Simulation summary

At the DFT-r2SCAN level, the O self-interstitial paired with an As substitutional on Si (O_i–As_Si) in α-quartz SiO2 (P3_221) (charge state +1, C1 symmetry) shows a bond length O-O (at the defect) of 1.473 Å and a net spin moment of 0 μB.